Calculated properties

Zr3S4 (#38) was studied in r2SCAN, where its mass density equals 4.77 g/cm^3, its cohesive energy E_c equals 5.96 eV/atom and its density of states at the Fermi level equals 0.348 per eV per atom.
GeAs2S6 (#146) was studied in r2SCAN+rVV10, where its mass density equals 3.37 g/cm^3, its energy relative to the most stable decomposition products equals 196 meV per atom and its cohesive energy E_c equals 3.22 eV/atom.